{"compound": "cyclo[C(CH)CCHCHCH] adsorbed on Si-terminated PtSi(011) (axes b < a < c) precovered with 15.8 Si per nm²", "system": "surface cell area 1.58 nm²", "method": "rev-vdW-DF2", "remark": "the surface itself rearranges; the search may have missed a lower arrangement of the layer", "shortest C-Si distance (adsorbate C, surface Si) [Å]": 1.82, "length of the longest C-C bond within the adsorbed species [Å]": 1.50}
{"compound": "CF2 on clean 4H-SiC(11-20)", "system": "undissociated, 0.93 molecules/nm²", "method": "r2SCAN+rVV10", "remark": "at best metastable, as a reacted form is lower in r2SCAN+rVV10", "shortest adsorbate–surface C–Si distance [Å]": 2.12, "min d(C–C) (adsorbate–substrate) [Å]": 1.57, "largest change in d(C–F) from the free to the adsorbed molecule [Å]": 0.085}
{"compound": "CH2CCH2 adsorbed on Si-terminated NiSi2(111) precovered with 2.6 Si per nm²", "system": "1.15 nm² cell", "method": "rev-vdW-DF2", "remark": "the surface itself rearranges", "shortest C-Si distance (adsorbate C, surface Si) [Å]": 1.89, "largest C-H bond length inside the adsorbate [Å]": 1.11, "length of the longest C-C bond within the adsorbed species [Å]": 1.50}
{"compound": "cyclo[CCCHCHCHCH] adsorbed on Ru/Si-terminated CsCl-type RuSi(110) precovered with 12.3 Si per nm²", "system": "0.97 nm² cell", "method": "rev-vdW-DF2", "shortest C-Si distance (adsorbate C, surface Si) [Å]": 1.88, "length of the longest C-C bond within the adsorbed species [Å]": 1.41}
{"compound": "CH3CH2CH/MoSi2(110) (tetragonal phase, Mo/Si-terminated)", "method": "rev-vdW-DF2", "shortest C-Si distance (adsorbate C, surface Si) [Å]": 1.94, "shortest C-Mo distance (adsorbate C, surface Mo) [Å]": 2.43, "shortest H-Mo distance (adsorbate H, surface Mo) [Å]": 1.95, "largest C-H bond length inside the adsorbate [Å]": 1.20, "carbon–carbon bond length in the adsorbate [Å]": 1.53}